When Ca on Zr's site next to Ti on Zr's site in monoclinic ZrO2 (space group P21/c) (charge -1, spin 1/2, about C1 symmetry, nucleus: O with 3 Zr at 2.05 to 2.18 Å, 2.76 Å from the atom with the most spin) is calculated with r2SCAN on HSE06 geometries (remark: this charge is never the stable one), the C_Q(¹⁷O) is -0.50 MHz and the N↑ − N↓ in the atom's Voronoi cell is 0.021 electrons.

We ran DFT-HSE06 on an iridium atom occupying a titanium lattice site (Ir_Ti) in rutile (TiO2) (charge +3, spin 1, about D2h symmetry, nucleus: O with 3 Ti at 1.93 to 2.01 Å, 3.5 Å from the atom with the most spin, mean of 4 alike) (remark: the ground state is unsure; the sign means little, as η is near 1) and found that its C_Q(¹⁷O) is -1.44 MHz and its quadrupole asymmetry parameter is 0.92.